Computed values

We ran PET-MAD-S 1.6 (machine-learned potential) on tetragonal La₂AsSe (P4/mmm) and found that its C44 is 24.05 GPa, its Poisson's ratio (Voigt–Reuss–Hill average) is 0.258, its longitudinal sound speed in the polycrystalline material is 4.330 km/s, its polycrystalline transverse sound velocity is 2.471 km/s and its Debye temperature from elastic constants is 266.6 K.

We ran PET-OMAD-S (machine-learned potential) on rhombohedral Sn₃SiGe (R3m) and found that its C44 is 19.10 GPa, its highest zone-center phonon frequency of the computed cell is 350.9 cm⁻¹, its mixing enthalpy with respect to R3m Sn₃Ge₂ and R3m Sn₃Si₂ is 1.792 meV/atom, its Poisson's ratio (Voigt–Reuss–Hill average) is 0.301, its Vickers hardness predicted by an empirical model is 3.400 GPa and its longitudinal sound speed in the polycrystalline material is 3.889 km/s.